DFT results

Q: What does r²SCAN with HSE06 band edges give for the V$_{\mathrm{P}}$ defect in Li$_{3}$P$_{7}$ (trilithium heptaphosphide) (P2$_{1}$2$_{1}$2$_{1}$) (4a (0.03, 0.94, 0.57)) (remark: further charges may be stable)?
A: The number of unpaired electrons in the +1 charge state is 0.00, the number of unpaired electrons in the -1 charge state is 0.00, the number of unpaired electrons in the -2 charge state is 1 and the number of unpaired electrons in the -3 charge state is 0.00.

Q: What does hybrid DFT (HSE06) give for the Al$_{\mathrm{Mg}}$ defect in ordered Mg$_{0.125}$Zn$_{0.875}$Se (F$\bar{4}$3m)?
A: The (+1/0) charge transition level above the VBM is 2.47 eV and the (+1/0) charge transition level below the CBM is 0.02 eV.

Q: What does DFT (r2SCAN) give for an orthorhombic copper cadmium germanium sulfide(110) slab (outermost layer CdS, subsurface CuS)?
A: The specific surface energy is 0.33 J/m^2.

Q: What does DFT (r2SCAN) give for a Co2 Cu1 Ni3(001) slab (P4/mmm) (outermost layer Ni, subsurface Co)?
A: The workfunction is 4.56 eV.

Task: estimate the hybrid DFT (HSE06) result for a Ba4 O1 P2(101) slab (I4/mmm) (outermost layer BaO, subsurface Ba, from the bulk band edges).
Answer: ionization potential 2.36 eV

Q: What does r²SCAN with HSE06 band edges give for the C$_{\mathrm{N}}$ defect in N2 W1 Zn1 (P6$_{3}$/mmc) (equilibrated with the crystal's decomposition phases)?
A: The formation energy (charge 0, Fermi level at VBM) is 1.24 eV and the formation energy (charge -1, Fermi level at VBM) is 1.25 eV.

Task: estimate the r²SCAN+rVV10 with HSE06 band edges result for interstitial H in MgMoTeO6 (P21212) (in the growth that favours it most).
Answer: formation energy (charge +1, Fermi level at VBM) -1.75 eV, formation energy (charge 0, Fermi level at VBM) 1.03 eV and formation energy (charge -1, Fermi level at VBM) 5.22 eV

Q: What does DFT (r2SCAN) give for the (11-20) surface of ZnTeF6 (R-3) (ending in 2 F over F)?
A: The specific surface energy is 0.12 J/m^2.